Formula & Case & Functional & Remark & Result \\
\hline
clean 2×1-reconstructed Si(001) surface & band of the symmetric N-H stretch of NH2 bonded to Ge (one mode per cell) at the reacting site after the step NH3(g) → NH2* + H* (at neighbouring atoms of two dimers in one row (bare Ge and bare Ge)), 2.4 nm² surface cell & r2SCAN+rVV10 & the product may have lower forms & mean length of the stretching bonds 1.016 Å; Cartesian force constant between the bond's two atoms (along the bond) 40.9 eV/Å² \\
β-Si$_3$N$_4$(0001) with 6.0 NH$_2$/nm² and 6.0 NH/nm² & band of the antisymmetric N-H stretch of weakly hydrogen-bonded NH2 bonded to Si (5 modes per cell) at the reacting site after the step N-H* + MoF6 → N-MoF5* + HF, 1.5 nm² surface cell & DFT-PBEsol & other bonds also changed, which the equation doesn't show; the product may have lower forms & mean length of the stretching bonds 1.021 Å \\
amorphous SiO$_2$ surface carrying 4.1 × 10¹⁴ OH/cm² & band of the Si-O stretch of OH bonded to Mo and Si (mixed with the Si-O stretch of OH bonded to Si; one mode per cell) at the reacting site before the step O-H* + O-MoOCl3* → (O)2MoOCl2* + HCl (earlier: MoOCl4 binds at O-H and loses Cl as HCl), 1.5 nm² surface cell & rev-vdW-DF2 & one small patch, and a learned potential made the glass & mean length of the stretching bonds 1.659 Å \\
saturated AlN(10$\bar{1}$0) with one Al–OH bond per topmost Al and one N–H bond per topmost N & band of the Al-O stretch of OH bonded to Al (mixed with the motion of the slab's own bonds; one mode per cell) at the reacting site after the step O-H* + Hf(NMe2)4 → O-Hf(NMe2)3* + HNMe2, 0.9 nm² surface cell & r2SCAN+rVV10 & the product may have lower forms & mean length of the stretching bonds 1.735 Å \\
OH-covered monoclinic HfO$_2$($\bar{1}$11) (2.3 terminal OH nm⁻², 2.3 bridging OH nm⁻²) & band of the Mo-O stretch of O bonded to Mo (the higher in wavenumber of 2 such; one mode per cell) at the reacting site after the step O-H* + MoOCl4 → O-MoOCl3* + HCl, 1.3 nm² surface cell & rev-vdW-DF2 & other bonds also changed, which the equation doesn't show; the product may have lower forms & mean length of the stretching bonds 1.689 Å \\
clean (110) surface of molybdenum & band of the symmetric Mo-N stretch of N bonded to C and three Mo (mixed with the motion of the slab's own bonds; one mode per cell) at the reacting site after the step NMe2* → NMe* + CH3* (earlier: NMe2 is adsorbed alone), 1.1 nm² surface cell & r2SCAN+rVV10 & the product may have lower forms & mean length of the stretching bonds 2.103 Å; Cartesian force constant between the bond's two atoms (along the bond) 6.9 eV/Å²; share of the named motion in the band 42 % \\
clean (111) surface of copper & band of the antisymmetric N-C stretch of CH3 bonded to N (mixed with the rock of CH3 bonded to N; the higher in wavenumber of 2 such; one mode per cell) at the reacting site after the step SiMe3(NMe2) → SiMe3* + NMe2*, 0.9 nm² surface cell & r2SCAN+rVV10 & the product may have lower forms & mean length of the stretching bonds 1.465 Å; Cartesian force constant between the bond's two atoms (along the bond) 18.3 eV/Å²; share of the named motion in the band 53 % \\
clean (110) surface of tungsten & band of the antisymmetric Si-C stretch of CH3 bonded to Si and W (one mode per cell) at the reacting site after the step SiMe3(NMe2) → SiMe3* + NMe2*, 1.1 nm² surface cell & DFT-PBEsol & the product may have lower forms & mean length of the stretching bonds 1.918 Å \\
clean (111) surface of iridium & band of the symmetric C-H stretch of CH3 bonded to N (5 modes per cell) at the reacting site after the step Hf(NMe2)4 → Hf(NMe2)3* + NMe2*, 1.0 nm² surface cell & DFT-PBEsol & the product may have lower forms & mean length of the stretching bonds 1.114 Å \\
bare InP(110) & band of the antisymmetric N-C stretch of CH3 bonded to N (one mode per cell) at the reacting site after the step SiMe3(NMe2) → SiMe3* + NMe2*, 1.5 nm² cell & DFT-PBEsol & the product may have lower forms & mean length of the stretching bonds 1.440 Å \\
amorphous Al$_2$O$_3$ surface carrying 7.2 × 10¹⁴ OH/cm² & band of the O-H stretch of OH bonded to two Al (the lower in wavenumber of 2 such; one mode per cell), 1.1 nm² surface cell & r2SCAN+rVV10 & one small patch, and a learned potential made the glass & mean length of the stretching bonds 0.966 Å; Cartesian force constant between the bond's two atoms (along the bond) 47.2 eV/Å² \\
amorphous InGaZnO$_4$ surface carrying 6.9 × 10¹⁴ OH/cm² & band of the O-H stretch of OH bonded to Ga (one mode per cell) at the reacting site before the step O-AlCl2* + H2O → O-AlCl(OH)* + HCl (earlier: AlCl3 monomer binds at O-H and loses Cl as HCl), 1.2 nm² surface cell & r2SCAN+rVV10 & one small patch, and a learned potential made the glass & mean length of the stretching bonds 0.962 Å; Cartesian force constant between the bond's two atoms (along the bond) 50.0 eV/Å² \\